Simulation summary

r²SCAN+U predicts that MnICl [C2/m] has a magnetization M of 0.00 Bohr magnetons per atom.